r2SCAN run on Zr5Ge2Sb2 in Cmcm, interstitial O atom (O(i)) finished: O–host binding energy for a single guest atom = 2.31 eV, change in cell volume induced by one extra oxygen atom = 13.8 Å^3, total magnetic moment of the cell with one extra O atom relative to the pristine cell = 0.00 Bohr magnetons
r2SCAN+rVV10 run on Mg4Te3S in Pmm2, interstitial O atom (O(i)) finished: O–host binding energy for a single guest atom = 1.40 eV, change in cell volume induced by one extra oxygen atom = 1.1 Å^3, total magnetic moment of the cell with one extra O atom relative to the pristine cell = 0.00 Bohr magnetons
r2SCAN run on Ga2MoO6 in P42/mnm, interstitial O finished: O–host binding energy for a single guest atom = -2.02 eV, change in cell volume induced by one extra oxygen atom = 13.4 Å^3, total magnetic moment of the cell with one extra O atom relative to the pristine cell = 0.00 Bohr magnetons
r2SCAN+rVV10 run on HgCd3Te4 in I-42m, interstitial O finished: O–host binding energy for a single guest atom = 0.18 eV, change in cell volume induced by one extra oxygen atom = 10.2 Å^3, total magnetic moment of the cell with one extra O atom relative to the pristine cell = 0.00 Bohr magnetons
r2SCAN run on cubic NiP2 in Pa-3, interstitial O atom (O(i)) finished: O–host binding energy for a single guest atom = 0.08 eV, change in cell volume induced by one extra oxygen atom = 12.3 Å^3, total magnetic moment of the cell with one extra O atom relative to the pristine cell = 0.00 Bohr magnetons
r2SCAN+U run on βII-Li2FeSiO4, O self-interstitial (O(i)) finished: O–host binding energy for a single guest atom = -0.43 eV, change in cell volume induced by one extra oxygen atom = 17.2 Å^3, total magnetic moment of the cell with one extra O atom relative to the pristine cell = 0.00 Bohr magnetons, magnitude of the volume change on inserting one O atom = 17.19 Å^3
r2SCAN+U run on Sr11LaFe6Mo6O36 in P1, O self-interstitial (O(i)) finished: O–host binding energy for a single guest atom = -1.10 eV, change in cell volume induced by one extra oxygen atom = 10.3 Å^3, total magnetic moment of the cell with one extra O atom relative to the pristine cell = 0.00 Bohr magnetons, magnitude of the volume change on inserting one O atom = 10.34 Å^3
revTPSS run on MAX-phase V2GaC, interstitial O atom (O(i)) finished: O–host binding energy for a single guest atom = 1.66 eV, change in cell volume induced by one extra oxygen atom = 7.1 Å^3, total magnetic moment of the cell with one extra O atom relative to the pristine cell = 0.00 Bohr magnetons
r2SCAN run on Ni5Ge3 in C2/c, interstitial O finished: O–host binding energy for a single guest atom = 0.34 eV, change in cell volume induced by one extra oxygen atom = 9.1 Å^3, total magnetic moment of the cell with one extra O atom relative to the pristine cell = 0.00 Bohr magnetons
r2SCAN+U run on CaFeO2 in P-421m, interstitial O finished: O–host binding energy for a single guest atom = 1.88 eV, change in cell volume induced by one extra oxygen atom = 7.7 Å^3, total magnetic moment of the cell with one extra O atom relative to the pristine cell = 0.00 Bohr magnetons, magnitude of the volume change on inserting one O atom = 7.66 Å^3
r2SCAN run on Sc3SbTe3 in I4132, interstitial O finished: O–host binding energy for a single guest atom = 2.56 eV, change in cell volume induced by one extra oxygen atom = 14.2 Å^3, total magnetic moment of the cell with one extra O atom relative to the pristine cell = 0.00 Bohr magnetons
r2SCAN run on zirconium copper nitride Zr4CuN2 in Cmcm, interstitial O atom (O(i)) finished: O–host binding energy for a single guest atom = 4.35 eV, change in cell volume induced by one extra oxygen atom = 6.5 Å^3, total magnetic moment of the cell with one extra O atom relative to the pristine cell = 0.00 Bohr magnetons
r2SCAN+rVV10 run on Cu3SbTe4 in I-42m, interstitial O atom (O(i)) (remark: with the framework broken) finished: O–host binding energy for a single guest atom = 0.60 eV
r2SCAN run on Co-Ga compound Co8Ga in I4/mmm, interstitial O atom (O(i)) finished: O–host binding energy for a single guest atom = 0.21 eV, change in cell volume induced by one extra oxygen atom = 11.3 Å^3, total magnetic moment of the cell with one extra O atom relative to the pristine cell = 0.80 Bohr magnetons
r2SCAN run on hafnium tantalum carbide HfTaC in Pnma, interstitial O atom (O(i)) finished: O–host binding energy for a single guest atom = 4.25 eV, change in cell volume induced by one extra oxygen atom = 0.7 Å^3, total magnetic moment of the cell with one extra O atom relative to the pristine cell = 0.00 Bohr magnetons
r2SCAN run on niobium carbide Nb10C7 in C2/m, interstitial O atom (O(i)) finished: O–host binding energy for a single guest atom = 3.53 eV, change in cell volume induced by one extra oxygen atom = 0.7 Å^3, total magnetic moment of the cell with one extra O atom relative to the pristine cell = 0.00 Bohr magnetons